Calculated properties

- SiGeO4 zeolite TON with 0 bridging CH2 groups: r2SCAN-D4 calculated density 2.66 g/cm³